Simulation summary

CsRbBr2 [P4/mmm, tetragonal]
functional: DFT (PBEsol)
ΔEf: -1.9 eV per atom

BaSnN2 [I-42d, tetragonal]
functional: PET-OMAD-S (machine-learned potential)
ΔEf: -0.4 eV per atom

dhcp palladium [P6_3/mmc, hexagonal], uniaxial strain ε = +0.8% along [11-20]
functional: MEAM (force field)
total energy per atom referenced to zero strain: 0.431 meV/atom
σ (uniaxial, tension positive): 1.146 GPa

MnB4 (manganese tetraboride) [Pnnm, orthorhombic]
functional: r2SCAN meta-GGA
remark: without LO-TO splitting
highest-frequency Γ mode without LO–TO splitting: 968 cm^-1

ZnO [F-43m], +0.8% biaxial strain in the (110) plane
functional: r²SCAN0
theoretical band gap: 3.3 eV
measured: unstrained ZnO (zinc blende, F-43m): band gap 3.27 eV

SrPtTeO6 [P312, trigonal], ε_biax = -3% in the (0001) plane
functional: r2SCAN meta-GGA
strain component in the direction normal to (0001): 3.332 %

Ru2CuAl [Pmmm, orthorhombic]
functional: DFT (PBEsol)
K0: 231 GPa

YWF6 [Fm-3m, cubic]
functional: DFT (PBEsol)
N(E) within ~0.2 eV of EF: 1.583 states/eV per atom
polycrystalline shear modulus in the Voigt-Reuss-Hill approximation: 24.38 GPa
polycrystalline Young's modulus (Hill): 67.27 GPa
single-crystal elastic constant C11: 245.3 GPa
single-crystal elastic constant C12: 17.11 GPa
single-crystal elastic constant C44: 1.38 GPa

Li2CdSn [F-43m, cubic]
functional: HISS
frequency of the lowest Γ-point optical mode (negative values denote imaginary frequencies): 131.1 cm^-1

Sb2S2Se [R-3m, rhombohedral], at 3 gigapascals
functional: r²SCAN+D3(BJ)
remark: without LO-TO splitting
highest-frequency Γ mode without LO–TO splitting: 294 cm^-1

HgZn5S3Se3 [P3m1, trigonal]
functional: Stillinger-Weber (force field)
K0: 76 GPa

CsFeF6 [R-3m]
functional: r²SCAN+SOC
highest spin magnetic moment among all atomic sites: 2.480 Bohr magnetons
maximum absolute local orbital moment: 0.002 Bohr magnetons